{"compound": "Cl-covered Ir(100) at a coverage of 3.4 Cl atoms/nm², starting from the clean surface", "system": "surface area of 1.18 nm² per cell", "method": "r2SCAN+rVV10", "remark": "from a provisional projection", "baseline mean ICOHP per surviving Ir–Ir back bond, prior to modification, surface Ir that goes on to bond 1 added Cl [eV]": -1.62, "final-state average ICOHP of the unbroken back bonds to Ir of surface Ir atoms having 1 added Cl neighbors [eV]": -1.49}